Relaxed structures from a DFT study of La at the Σ3 (111)[1-10] symmetric tilt grain boundary in bcc Mo

They can include metastable forms and reference structures, such as a clean host or a free molecule. Learned potentials proposed many of the starting structures, and made any amorphous part.

A periodic cell (1 La and 119 Mo atoms), relaxed in r2SCAN with the first 20 atoms held:
120
Lattice="8.9117 0 0 4.4559 7.7178 0 0 0 27.8113" pbc="T T T"
Mo 3.343 1.931 0.007
Mo 7.799 1.931 0.007
Mo 5.571 5.79 0.007
Mo 10.027 5.79 0.007
Mo 1.059 0.777 1.217
Mo 5.514 0.777 1.217
Mo 3.287 4.636 1.217
Mo 7.742 4.636 1.217
Mo 5.517 3.34 1.918
Mo 9.973 3.34 1.918
Mo 7.745 7.199 1.918
Mo 12.201 7.199 1.918
Mo 5.622 3.091 25.906
Mo 10.078 3.091 25.906
Mo 7.85 6.95 25.906
Mo 12.306 6.95 25.906
Mo 1.17 0.511 26.603
Mo 5.626 0.511 26.603
Mo 3.398 4.37 26.603
Mo 7.854 4.37 26.603
Mo 3.288 2.057 2.847
Mo 7.743 2.057 2.847
Mo 5.516 5.915 2.847
Mo 9.972 5.916 2.847
Mo 1.067 0.758 3.781
Mo 5.522 0.757 3.782
Mo 3.293 4.618 3.782
Mo 7.751 4.618 3.781
Mo 5.52 3.334 4.662
Mo 9.976 3.334 4.66
Mo 7.749 7.192 4.661
Mo 12.204 7.193 4.66
Mo 3.296 2.041 5.562
Mo 7.748 2.041 5.562
Mo 5.522 5.897 5.562
Mo 9.978 5.899 5.567
Mo 1.069 0.75 6.478
Mo 5.525 0.749 6.48
Mo 3.296 4.609 6.48
Mo 7.754 4.608 6.48
Mo 5.527 3.319 7.389
Mo 9.983 3.317 7.384
Mo 7.753 7.179 7.383
Mo 12.213 7.179 7.383
Mo 3.303 2.032 8.299
Mo 7.754 2.032 8.299
Mo 5.529 5.886 8.298
Mo 9.985 5.887 8.301
Mo 1.074 0.738 9.195
Mo 5.53 0.723 9.203
Mo 3.291 4.603 9.208
Mo 7.77 4.603 9.206
Mo 5.533 3.302 10.088
Mo 9.989 3.305 10.085
Mo 7.766 7.158 10.078
Mo 12.214 7.159 10.081
Mo 3.316 2.021 10.998
Mo 7.752 2.022 10.996
Mo 5.535 5.862 11.001
Mo 9.993 5.867 11.076
Mo 1.085 0.712 11.873
Mo 5.538 0.704 11.935
Mo 3.298 4.584 11.948
Mo 7.779 4.585 11.944
Mo 9.991 3.23 12.67
Mo 5.538 3.287 12.662
Mo 7.74 7.17 12.654
Mo 12.256 7.177 12.66
Mo 3.444 1.996 13.833
Mo 7.694 1.995 13.828
Mo 5.568 5.673 13.84
Mo 10.032 5.776 14.008
Mo 5.6 3.152 15.121
Mo 10.061 3.309 15.145
Mo 7.97 6.922 15.118
Mo 12.145 6.92 15.126
La 1.138 0.587 15.238
Mo 5.604 0.596 15.878
Mo 3.402 4.415 15.895
Mo 7.809 4.416 15.888
Mo 3.433 1.878 16.811
Mo 7.78 1.88 16.808
Mo 5.607 5.65 16.813
Mo 10.064 5.706 16.863
Mo 5.611 3.129 17.73
Mo 10.065 3.105 17.736
Mo 7.822 6.999 17.732
Mo 12.311 7.001 17.733
Mo 1.157 0.55 18.629
Mo 5.612 0.544 18.631
Mo 3.378 4.413 18.636
Mo 7.847 4.413 18.634
Mo 3.392 1.837 19.52
Mo 7.837 1.837 19.521
Mo 5.614 5.687 19.52
Mo 10.071 5.691 19.514
Mo 5.616 3.114 20.434
Mo 10.071 3.119 20.442
Mo 7.849 6.97 20.44
Mo 12.295 6.97 20.441
Mo 1.162 0.535 21.319
Mo 5.618 0.531 21.341
Mo 3.387 4.397 21.341
Mo 7.849 4.397 21.341
Mo 3.392 1.813 22.252
Mo 7.848 1.814 22.252
Mo 5.62 5.674 22.253
Mo 10.075 5.673 22.26
Mo 5.622 3.096 23.157
Mo 10.078 3.09 23.152
Mo 7.844 6.958 23.152
Mo 12.311 6.959 23.152
Mo 1.164 0.527 24.045
Mo 5.62 0.528 24.043
Mo 3.393 4.386 24.044
Mo 7.848 4.385 24.043
Mo 3.398 1.8 24.972
Mo 7.852 1.8 24.973
Mo 5.625 5.657 24.972
Mo 10.081 5.658 24.966

A periodic cell (1 La and 119 Mo atoms), relaxed in r2SCAN with the first 20 atoms held:
120
Lattice="8.9117 0 0 4.4559 7.7178 0 0 0 27.8113" pbc="T T T"
Mo 3.343 1.931 0.007
Mo 7.799 1.931 0.007
Mo 5.571 5.79 0.007
Mo 10.027 5.79 0.007
Mo 1.059 0.777 1.217
Mo 5.514 0.777 1.217
Mo 3.287 4.636 1.217
Mo 7.742 4.636 1.217
Mo 5.517 3.34 1.918
Mo 9.973 3.34 1.918
Mo 7.745 7.199 1.918
Mo 12.201 7.199 1.918
Mo 5.622 3.091 25.906
Mo 10.078 3.091 25.906
Mo 7.85 6.95 25.906
Mo 12.306 6.95 25.906
Mo 1.17 0.511 26.603
Mo 5.626 0.511 26.603
Mo 3.398 4.37 26.603
Mo 7.854 4.37 26.603
Mo 7.742 2.058 2.85
Mo 3.288 2.058 2.85
Mo 5.515 5.916 2.85
Mo 9.971 5.918 2.856
Mo 1.065 0.76 3.777
Mo 5.521 0.76 3.779
Mo 3.293 4.619 3.779
Mo 7.748 4.619 3.779
Mo 5.519 3.336 4.665
Mo 9.975 3.33 4.669
Mo 7.742 7.198 4.671
Mo 12.209 7.198 4.67
Mo 3.292 2.042 5.569
Mo 7.749 2.042 5.569
Mo 5.52 5.902 5.569
Mo 9.977 5.9 5.561
Mo 5.523 0.749 6.48
Mo 1.066 0.754 6.503
Mo 3.291 4.614 6.482
Mo 7.754 4.613 6.481
Mo 5.524 3.322 7.388
Mo 9.981 3.327 7.382
Mo 7.757 7.177 7.381
Mo 12.204 7.178 7.381
Mo 3.304 2.035 8.302
Mo 7.749 2.035 8.303
Mo 5.526 5.885 8.3
Mo 9.982 5.893 8.309
Mo 1.071 0.74 9.194
Mo 5.528 0.733 9.188
Mo 3.293 4.602 9.192
Mo 7.762 4.601 9.19
Mo 5.529 3.309 10.092
Mo 9.987 3.287 10.09
Mo 7.734 7.176 10.087
Mo 12.236 7.173 10.089
Mo 3.357 2.046 11.011
Mo 7.71 2.045 11.01
Mo 5.532 5.812 11.015
Mo 9.987 5.873 10.96
Mo 5.535 0.749 11.923
Mo 3.331 4.567 11.944
Mo 7.739 4.567 11.936
La 1.089 0.7 12.585
Mo 5.539 3.285 12.701
Mo 9.991 3.449 12.705
Mo 7.909 7.069 12.68
Mo 12.073 7.069 12.693
Mo 10.02 5.801 13.816
Mo 3.448 1.984 13.991
Mo 7.694 1.986 13.983
Mo 5.573 5.667 13.999
Mo 5.601 3.142 15.16
Mo 10.064 3.11 15.171
Mo 7.778 7.025 15.154
Mo 12.334 7.016 15.161
Mo 5.605 0.553 15.873
Mo 3.363 4.433 15.888
Mo 7.844 4.432 15.881
Mo 1.145 0.574 15.95
Mo 10.061 5.712 16.746
Mo 3.389 1.852 16.825
Mo 7.826 1.852 16.821
Mo 5.608 5.692 16.828
Mo 5.609 3.128 17.734
Mo 10.064 3.136 17.746
Mo 7.838 6.988 17.738
Mo 12.29 6.988 17.742
Mo 1.156 0.549 18.628
Mo 5.612 0.535 18.615
Mo 3.372 4.416 18.62
Mo 7.852 4.416 18.617
Mo 3.388 1.834 19.524
Mo 7.839 1.835 19.525
Mo 5.614 5.689 19.524
Mo 10.069 5.693 19.521
Mo 5.615 3.112 20.434
Mo 10.07 3.111 20.441
Mo 7.841 6.973 20.438
Mo 12.3 6.973 20.439
Mo 1.161 0.535 21.344
Mo 5.617 0.534 21.342
Mo 3.388 4.394 21.343
Mo 7.846 4.394 21.342
Mo 3.393 1.813 22.26
Mo 7.845 1.813 22.26
Mo 5.619 5.67 22.26
Mo 10.075 5.672 22.255
Mo 5.621 3.095 23.16
Mo 10.077 3.097 23.162
Mo 7.849 6.955 23.162
Mo 12.305 6.955 23.162
Mo 1.164 0.527 24.041
Mo 5.62 0.525 24.041
Mo 3.391 4.387 24.041
Mo 7.849 4.386 24.041
Mo 3.397 1.799 24.976
Mo 7.852 1.8 24.975
Mo 5.624 5.658 24.975
Mo 10.08 5.658 24.976

A periodic cell (1 La and 119 Mo atoms), relaxed in r2SCAN with the first 20 atoms held:
120
Lattice="8.9117 0 0 4.4559 7.7178 0 0 0 27.8113" pbc="T T T"
Mo 3.343 1.931 0.007
Mo 7.799 1.931 0.007
Mo 5.571 5.79 0.007
Mo 10.027 5.79 0.007
Mo 1.059 0.777 1.217
Mo 5.514 0.777 1.217
Mo 3.287 4.636 1.217
Mo 7.742 4.636 1.217
Mo 5.517 3.34 1.918
Mo 9.973 3.34 1.918
Mo 7.745 7.199 1.918
Mo 12.201 7.199 1.918
Mo 5.622 3.091 25.906
Mo 10.078 3.091 25.906
Mo 7.85 6.95 25.906
Mo 12.306 6.95 25.906
Mo 1.17 0.511 26.603
Mo 5.626 0.511 26.603
Mo 3.398 4.37 26.603
Mo 7.854 4.37 26.603
Mo 3.286 2.06 2.847
Mo 7.742 2.059 2.843
Mo 5.514 5.919 2.844
Mo 9.971 5.919 2.843
Mo 1.062 0.764 3.773
Mo 5.519 0.764 3.773
Mo 3.291 4.626 3.773
Mo 7.747 4.624 3.776
Mo 5.518 3.343 4.654
Mo 9.97 3.343 4.654
Mo 7.744 7.199 4.654
Mo 12.2 7.202 4.657
Mo 3.288 2.052 5.545
Mo 7.744 2.052 5.552
Mo 5.516 5.91 5.552
Mo 9.972 5.91 5.552
Mo 1.069 0.767 6.471
Mo 5.51 0.767 6.471
Mo 3.29 4.614 6.471
Mo 7.746 4.621 6.47
Mo 5.519 3.334 7.37
Mo 9.974 3.334 7.372
Mo 7.747 7.195 7.368
Mo 12.202 7.194 7.369
Mo 3.29 2.05 8.308
Mo 7.748 2.046 8.277
Mo 5.517 5.907 8.279
Mo 9.977 5.906 8.278
Mo 1.055 0.752 9.179
Mo 5.527 0.753 9.179
Mo 3.292 4.627 9.179
Mo 7.746 4.618 9.187
Mo 5.539 3.333 10.069
Mo 9.96 3.333 10.074
Mo 7.75 7.164 10.062
Mo 12.206 7.179 10.064
Mo 3.29 2.046 10.941
Mo 7.751 2.02 10.98
Mo 5.501 5.906 10.989
Mo 9.998 5.904 10.985
Mo 1.036 0.734 11.878
Mo 5.554 0.733 11.874
Mo 3.294 4.636 11.889
Mo 7.752 4.602 11.968
Mo 5.611 3.356 12.646
Mo 7.757 7.089 12.622
Mo 9.891 3.361 12.666
Mo 12.208 7.174 12.678
La 3.336 1.924 13.912
Mo 7.799 1.873 13.903
Mo 5.518 5.821 13.921
Mo 10.078 5.82 13.912
Mo 12.299 6.976 15.145
Mo 5.691 3.171 15.179
Mo 9.999 3.165 15.199
Mo 7.838 6.873 15.153
Mo 1.133 0.52 15.944
Mo 5.642 0.522 15.935
Mo 3.39 4.434 15.948
Mo 7.842 4.401 15.854
Mo 7.844 1.8 16.834
Mo 5.603 5.693 16.842
Mo 10.089 5.696 16.839
Mo 3.395 1.814 16.881
Mo 7.846 6.949 17.748
Mo 5.635 3.119 17.755
Mo 10.057 3.119 17.76
Mo 12.301 6.971 17.759
Mo 1.157 0.527 18.644
Mo 5.63 0.526 18.643
Mo 3.392 4.398 18.645
Mo 7.85 4.387 18.636
Mo 3.394 1.814 19.514
Mo 7.848 1.815 19.543
Mo 5.62 5.677 19.545
Mo 10.078 5.678 19.544
Mo 5.621 3.098 20.452
Mo 10.078 3.098 20.454
Mo 7.849 6.957 20.45
Mo 12.306 6.958 20.453
Mo 1.173 0.527 21.351
Mo 5.616 0.527 21.351
Mo 3.395 4.373 21.351
Mo 7.85 4.382 21.352
Mo 3.396 1.803 22.276
Mo 7.852 1.804 22.27
Mo 5.624 5.662 22.269
Mo 10.08 5.662 22.269
Mo 5.626 3.089 23.169
Mo 10.079 3.089 23.169
Mo 7.853 6.945 23.168
Mo 12.309 6.947 23.166
Mo 1.166 0.52 24.049
Mo 5.624 0.52 24.049
Mo 3.395 4.382 24.049
Mo 7.851 4.38 24.046
Mo 3.398 1.796 24.976
Mo 7.854 1.796 24.979
Mo 5.625 5.656 24.979
Mo 10.082 5.655 24.979

A periodic cell (1 La and 120 Mo atoms), relaxed in r2SCAN with the first 20 atoms held:
121
Lattice="8.9117 0 0 4.4559 7.7178 0 0 0 27.8113" pbc="T T T"
Mo 3.343 1.931 0.007
Mo 7.799 1.931 0.007
Mo 5.571 5.79 0.007
Mo 10.027 5.79 0.007
Mo 1.059 0.777 1.217
Mo 5.514 0.777 1.217
Mo 3.287 4.636 1.217
Mo 7.742 4.636 1.217
Mo 5.517 3.34 1.918
Mo 9.973 3.34 1.918
Mo 7.745 7.199 1.918
Mo 12.201 7.199 1.918
Mo 5.622 3.091 25.906
Mo 10.078 3.091 25.906
Mo 7.85 6.95 25.906
Mo 12.306 6.95 25.906
Mo 1.17 0.511 26.603
Mo 5.626 0.511 26.603
Mo 3.398 4.37 26.603
Mo 7.854 4.37 26.603
Mo 3.287 2.062 2.829
Mo 7.742 2.062 2.827
Mo 5.514 5.922 2.826
Mo 9.971 5.921 2.826
Mo 1.063 0.767 3.756
Mo 5.52 0.767 3.755
Mo 3.292 4.629 3.751
Mo 7.748 4.629 3.758
Mo 5.52 3.348 4.623
Mo 9.972 3.348 4.623
Mo 7.746 7.204 4.622
Mo 12.202 7.207 4.626
Mo 3.291 2.059 5.513
Mo 7.747 2.058 5.515
Mo 5.519 5.916 5.519
Mo 9.975 5.916 5.518
Mo 1.072 0.774 6.431
Mo 5.514 0.775 6.43
Mo 3.293 4.624 6.425
Mo 7.749 4.63 6.43
Mo 5.53 3.339 7.321
Mo 9.97 3.34 7.322
Mo 7.75 7.205 7.322
Mo 12.207 7.211 7.319
Mo 3.295 2.053 8.248
Mo 7.752 2.055 8.221
Mo 5.524 5.92 8.223
Mo 9.979 5.919 8.223
Mo 1.059 0.767 9.126
Mo 5.535 0.768 9.124
Mo 3.296 4.634 9.065
Mo 7.752 4.628 9.129
Mo 5.548 3.345 10.004
Mo 9.961 3.344 10.009
Mo 7.755 7.182 10.001
Mo 12.211 7.201 10.005
Mo 3.298 2.035 10.862
Mo 7.756 2.036 10.921
Mo 5.523 5.927 10.899
Mo 9.988 5.925 10.896
Mo 3.3 4.621 11.652
Mo 1.038 0.759 11.818
Mo 5.568 0.764 11.806
Mo 7.757 4.607 11.88
Mo 5.638 3.368 12.626
Mo 9.883 3.366 12.639
Mo 7.763 7.078 12.58
Mo 12.215 7.221 12.65
Mo 5.617 5.934 13.814
Mo 9.952 5.95 13.776
La 3.343 1.779 13.902
Mo 7.783 1.934 13.88
Mo 3.308 4.604 14.037
Mo 5.663 3.181 15.205
Mo 9.982 3.17 15.216
Mo 7.82 6.907 15.21
Mo 12.291 7.052 15.186
Mo 7.83 4.423 15.86
Mo 1.127 0.53 15.986
Mo 5.633 0.528 15.972
Mo 3.407 4.338 16.349
Mo 7.838 1.812 16.866
Mo 5.616 5.705 16.913
Mo 10.073 5.7 16.888
Mo 3.387 1.767 16.978
Mo 5.664 3.098 17.817
Mo 10.029 3.104 17.816
Mo 7.845 6.944 17.794
Mo 12.296 6.977 17.817
Mo 1.144 0.524 18.692
Mo 5.634 0.519 18.687
Mo 7.849 4.388 18.672
Mo 3.389 4.388 18.809
Mo 3.392 1.794 19.58
Mo 7.848 1.809 19.598
Mo 5.625 5.675 19.598
Mo 10.069 5.675 19.594
Mo 5.633 3.087 20.499
Mo 10.064 3.087 20.501
Mo 7.848 6.953 20.49
Mo 12.304 6.964 20.505
Mo 1.173 0.521 21.39
Mo 5.615 0.521 21.388
Mo 3.394 4.37 21.413
Mo 7.849 4.379 21.387
Mo 3.396 1.798 22.31
Mo 7.851 1.802 22.305
Mo 5.625 5.658 22.302
Mo 10.078 5.658 22.301
Mo 5.628 3.085 23.2
Mo 10.076 3.085 23.198
Mo 7.853 6.941 23.196
Mo 12.307 6.947 23.196
Mo 1.166 0.517 24.066
Mo 5.624 0.516 24.066
Mo 3.394 4.379 24.072
Mo 7.851 4.378 24.064
Mo 3.397 1.794 24.993
Mo 7.854 1.795 24.996
Mo 5.626 5.655 24.995
Mo 10.081 5.654 24.995

A periodic cell (1 La and 119 Mo atoms), relaxed in r2SCAN with the first 20 atoms held:
120
Lattice="8.9117 0 0 4.4559 7.7178 0 0 0 27.8113" pbc="T T T"
Mo 3.343 1.931 0.007
Mo 7.799 1.931 0.007
Mo 5.571 5.79 0.007
Mo 10.027 5.79 0.007
Mo 1.059 0.777 1.217
Mo 5.514 0.777 1.217
Mo 3.287 4.636 1.217
Mo 7.742 4.636 1.217
Mo 5.517 3.34 1.918
Mo 9.973 3.34 1.918
Mo 7.745 7.199 1.918
Mo 12.201 7.199 1.918
Mo 5.622 3.091 25.906
Mo 10.078 3.091 25.906
Mo 7.85 6.95 25.906
Mo 12.306 6.95 25.906
Mo 1.17 0.511 26.603
Mo 5.626 0.511 26.603
Mo 3.398 4.37 26.603
Mo 7.854 4.37 26.603
Mo 3.284 2.062 2.844
Mo 7.74 2.062 2.844
Mo 5.512 5.921 2.844
Mo 9.968 5.921 2.844
Mo 1.06 0.766 3.778
Mo 5.516 0.767 3.778
Mo 3.288 4.626 3.779
Mo 7.745 4.626 3.779
Mo 5.513 3.345 4.656
Mo 9.968 3.346 4.658
Mo 7.741 7.203 4.658
Mo 12.196 7.203 4.658
Mo 3.281 2.053 5.56
Mo 7.742 2.053 5.559
Mo 5.512 5.917 5.559
Mo 9.967 5.914 5.561
Mo 1.055 0.768 6.472
Mo 5.512 0.769 6.473
Mo 3.284 4.626 6.472
Mo 7.739 4.626 6.473
Mo 5.512 3.34 7.363
Mo 9.966 3.339 7.381
Mo 7.739 7.2 7.381
Mo 12.196 7.201 7.381
Mo 3.275 2.051 8.288
Mo 7.745 2.051 8.292
Mo 5.51 5.923 8.287
Mo 9.966 5.913 8.295
Mo 1.052 0.767 9.197
Mo 5.51 0.761 9.2
Mo 3.277 4.628 9.192
Mo 7.741 4.626 9.197
Mo 5.509 3.336 10.013
Mo 9.968 3.332 10.086
Mo 7.743 7.187 10.078
Mo 12.194 7.187 10.082
Mo 3.278 2.044 11.009
Mo 7.735 2.049 11.016
Mo 5.511 5.919 11.008
Mo 9.968 5.898 11.018
Mo 1.063 0.747 11.924
Mo 5.516 0.746 11.916
Mo 3.26 4.625 11.937
Mo 7.756 4.617 11.933
Mo 5.476 3.38 12.503
Mo 9.972 3.335 12.685
Mo 7.769 7.169 12.678
Mo 12.178 7.171 12.68
Mo 7.965 1.842 13.843
Mo 3.189 1.86 13.841
Mo 10.017 5.8 13.896
Mo 5.561 5.958 13.855
La 5.673 3.023 14.897
Mo 10.084 3.118 15.147
Mo 7.839 6.965 15.144
Mo 12.314 6.96 15.143
Mo 1.17 0.536 15.913
Mo 3.366 4.409 15.915
Mo 7.894 4.415 15.932
Mo 5.622 0.462 15.951
Mo 3.373 1.804 16.831
Mo 7.892 1.796 16.845
Mo 5.623 5.687 16.822
Mo 10.083 5.675 16.802
Mo 5.627 3.097 17.764
Mo 10.085 3.093 17.761
Mo 7.842 6.962 17.758
Mo 12.322 6.96 17.759
Mo 1.176 0.519 18.632
Mo 5.629 0.509 18.63
Mo 3.393 4.384 18.62
Mo 7.867 4.385 18.624
Mo 3.398 1.806 19.543
Mo 7.86 1.806 19.547
Mo 5.629 5.669 19.54
Mo 10.085 5.668 19.533
Mo 5.628 3.09 20.427
Mo 10.084 3.09 20.446
Mo 7.854 6.951 20.446
Mo 12.315 6.951 20.446
Mo 1.173 0.516 21.354
Mo 5.628 0.518 21.355
Mo 3.4 4.376 21.351
Mo 7.856 4.375 21.352
Mo 3.405 1.802 22.262
Mo 7.852 1.801 22.262
Mo 5.628 5.65 22.262
Mo 10.084 5.657 22.262
Mo 5.627 3.085 23.175
Mo 10.084 3.084 23.171
Mo 7.856 6.944 23.171
Mo 12.312 6.943 23.17
Mo 1.17 0.518 24.043
Mo 5.625 0.518 24.043
Mo 3.397 4.378 24.043
Mo 7.854 4.378 24.043
Mo 3.399 1.794 24.984
Mo 7.856 1.794 24.983
Mo 5.628 5.654 24.983
Mo 10.083 5.654 24.98

A periodic cell (1 La and 119 Mo atoms), relaxed in r2SCAN with the first 20 atoms held:
120
Lattice="8.9117 0 0 4.4559 7.7178 0 0 0 27.8113" pbc="T T T"
Mo 3.343 1.931 0.007
Mo 7.799 1.931 0.007
Mo 5.571 5.79 0.007
Mo 10.027 5.79 0.007
Mo 1.059 0.777 1.217
Mo 5.514 0.777 1.217
Mo 3.287 4.636 1.217
Mo 7.742 4.636 1.217
Mo 5.517 3.34 1.918
Mo 9.973 3.34 1.918
Mo 7.745 7.199 1.918
Mo 12.201 7.199 1.918
Mo 5.622 3.091 25.906
Mo 10.078 3.091 25.906
Mo 7.85 6.95 25.906
Mo 12.306 6.95 25.906
Mo 1.17 0.511 26.603
Mo 5.626 0.511 26.603
Mo 3.398 4.37 26.603
Mo 7.854 4.37 26.603
Mo 3.285 2.063 2.84
Mo 7.742 2.062 2.839
Mo 5.513 5.923 2.84
Mo 9.97 5.922 2.843
Mo 1.062 0.769 3.78
Mo 5.518 0.768 3.779
Mo 3.29 4.629 3.78
Mo 7.747 4.628 3.779
Mo 5.516 3.347 4.647
Mo 9.971 3.347 4.651
Mo 7.743 7.206 4.652
Mo 12.199 7.207 4.652
Mo 3.293 2.062 5.559
Mo 7.738 2.062 5.559
Mo 5.516 5.912 5.558
Mo 9.971 5.917 5.56
Mo 1.061 0.773 6.468
Mo 5.516 0.772 6.471
Mo 3.289 4.629 6.468
Mo 7.744 4.63 6.47
Mo 5.517 3.345 7.396
Mo 9.973 3.342 7.375
Mo 7.744 7.206 7.376
Mo 12.203 7.206 7.376
Mo 3.288 2.057 8.28
Mo 7.747 2.057 8.282
Mo 5.517 5.923 8.274
Mo 9.974 5.917 8.289
Mo 1.06 0.774 9.19
Mo 5.518 0.761 9.203
Mo 3.279 4.636 9.194
Mo 7.756 4.635 9.196
Mo 5.52 3.336 10.058
Mo 9.974 3.323 10.064
Mo 7.743 7.202 10.062
Mo 12.21 7.204 10.063
Mo 3.274 2.034 10.993
Mo 7.76 2.039 11
Mo 9.978 5.909 11.02
Mo 5.523 5.95 10.977
Mo 5.523 0.724 11.909
Mo 1.068 0.758 11.908
Mo 3.236 4.648 11.872
Mo 7.799 4.643 11.884
Mo 9.976 3.318 12.677
Mo 7.761 7.188 12.677
Mo 12.203 7.192 12.679
La 5.493 3.42 12.925
Mo 10.026 5.778 13.927
Mo 3.202 1.832 13.981
Mo 7.937 1.836 13.973
Mo 5.573 5.986 13.978
Mo 10.071 3.134 15.145
Mo 7.853 6.955 15.139
Mo 12.28 6.951 15.142
Mo 5.633 3.033 15.319
Mo 1.158 0.539 15.901
Mo 5.614 0.498 15.885
Mo 3.381 4.392 15.902
Mo 7.852 4.394 15.891
Mo 3.383 1.805 16.815
Mo 7.856 1.802 16.816
Mo 5.618 5.661 16.804
Mo 10.069 5.673 16.805
Mo 10.073 3.1 17.745
Mo 7.847 6.954 17.738
Mo 12.299 6.954 17.74
Mo 5.619 3.092 17.81
Mo 1.165 0.514 18.627
Mo 5.62 0.511 18.631
Mo 3.389 4.378 18.624
Mo 7.851 4.379 18.626
Mo 3.385 1.799 19.534
Mo 7.856 1.8 19.535
Mo 5.621 5.671 19.53
Mo 10.076 5.664 19.527
Mo 10.077 3.088 20.441
Mo 7.847 6.948 20.441
Mo 12.307 6.947 20.442
Mo 5.621 3.089 20.459
Mo 3.395 4.373 21.348
Mo 7.849 4.373 21.349
Mo 1.167 0.513 21.351
Mo 5.622 0.516 21.351
Mo 3.393 1.796 22.261
Mo 7.854 1.795 22.261
Mo 5.623 5.659 22.263
Mo 10.079 5.655 22.261
Mo 5.624 3.083 23.166
Mo 10.08 3.084 23.165
Mo 7.853 6.941 23.164
Mo 12.307 6.941 23.164
Mo 1.167 0.518 24.044
Mo 5.622 0.518 24.044
Mo 3.394 4.377 24.044
Mo 7.851 4.377 24.044
Mo 3.398 1.794 24.979
Mo 7.854 1.794 24.978
Mo 5.626 5.653 24.979
Mo 10.082 5.653 24.978

A slab (1 La and 119 Mo atoms), relaxed in r2SCAN with the first 20 atoms held:
120
Lattice="8.9117 0 0 4.4559 7.7178 0 0 0 39.11" pbc="T T F"
Mo 5.629 3.098 18.113
Mo 10.085 3.098 18.113
Mo 7.857 6.957 18.113
Mo 12.313 6.957 18.113
Mo 1.177 0.522 18.783
Mo 5.633 0.522 18.783
Mo 3.405 4.381 18.783
Mo 7.861 4.381 18.783
Mo 3.335 1.945 20.019
Mo 7.791 1.945 20.019
Mo 5.563 5.804 20.019
Mo 10.019 5.804 20.019
Mo 1.04 0.786 21.205
Mo 5.496 0.786 21.205
Mo 3.268 4.644 21.205
Mo 7.724 4.644 21.205
Mo 5.498 3.351 21.928
Mo 9.954 3.351 21.928
Mo 7.726 7.21 21.928
Mo 12.182 7.21 21.928
Mo 3.404 1.795 6.502
Mo 7.86 1.795 6.502
Mo 5.632 5.653 6.502
Mo 10.088 5.653 6.501
Mo 5.632 3.085 7.222
Mo 10.088 3.085 7.222
Mo 7.86 6.944 7.222
Mo 12.316 6.944 7.222
Mo 1.177 0.511 7.931
Mo 5.633 0.511 7.931
Mo 3.405 4.37 7.931
Mo 7.86 4.37 7.931
Mo 3.405 1.8 8.953
Mo 7.861 1.8 8.953
Mo 5.633 5.659 8.953
Mo 10.089 5.659 8.953
Mo 5.633 3.086 9.841
Mo 10.089 3.086 9.841
Mo 7.861 6.944 9.841
Mo 12.317 6.944 9.841
Mo 1.177 0.515 10.788
Mo 5.633 0.515 10.788
Mo 3.405 4.374 10.788
Mo 7.861 4.374 10.788
Mo 3.405 1.802 11.69
Mo 7.861 1.802 11.69
Mo 5.633 5.661 11.69
Mo 10.089 5.661 11.69
Mo 5.633 3.086 12.614
Mo 10.089 3.086 12.614
Mo 7.861 6.945 12.614
Mo 12.317 6.945 12.614
Mo 1.178 0.514 13.509
Mo 5.634 0.514 13.509
Mo 3.406 4.373 13.509
Mo 7.862 4.373 13.509
Mo 3.406 1.799 14.419
Mo 7.862 1.799 14.419
Mo 5.634 5.658 14.42
Mo 10.09 5.658 14.42
Mo 5.635 3.088 15.319
Mo 10.091 3.088 15.32
Mo 7.863 6.947 15.32
Mo 12.319 6.947 15.32
Mo 1.176 0.523 16.22
Mo 5.631 0.523 16.221
Mo 3.404 4.382 16.221
Mo 7.859 4.382 16.221
Mo 3.407 1.801 17.154
Mo 7.863 1.801 17.154
Mo 5.635 5.66 17.154
Mo 10.091 5.66 17.153
Mo 3.265 2.073 22.863
Mo 7.723 2.073 22.863
Mo 5.494 5.934 22.863
Mo 9.95 5.933 22.868
Mo 1.041 0.782 23.801
Mo 5.497 0.779 23.796
Mo 3.268 4.642 23.796
Mo 7.727 4.642 23.796
Mo 5.494 3.36 24.675
Mo 9.95 3.359 24.685
Mo 7.72 7.219 24.685
Mo 12.179 7.219 24.685
Mo 3.277 2.078 25.587
Mo 7.711 2.078 25.587
Mo 5.494 5.919 25.587
Mo 9.95 5.93 25.588
Mo 1.039 0.785 26.5
Mo 5.495 0.785 26.502
Mo 3.267 4.643 26.503
Mo 7.723 4.643 26.503
Mo 5.495 3.357 27.449
Mo 9.951 3.352 27.405
Mo 7.717 7.221 27.405
Mo 12.185 7.221 27.405
Mo 3.268 2.073 28.327
Mo 7.721 2.073 28.327
Mo 5.495 5.931 28.327
Mo 9.951 5.932 28.331
Mo 1.039 0.784 29.249
Mo 5.495 0.774 29.244
Mo 3.258 4.649 29.243
Mo 7.732 4.648 29.243
Mo 9.951 3.329 30.156
Mo 5.495 3.357 30.201
Mo 7.697 7.231 30.155
Mo 12.206 7.231 30.155
Mo 3.31 2.095 31.109
Mo 7.68 2.095 31.109
Mo 5.496 5.879 31.112
Mo 9.951 5.928 31.103
Mo 5.495 0.716 31.856
Mo 1.039 0.787 31.879
Mo 3.209 4.677 31.856
Mo 7.782 4.677 31.857
Mo 9.951 3.318 32.624
Mo 7.692 7.231 32.621
Mo 12.211 7.231 32.621
La 5.495 3.359 33.466
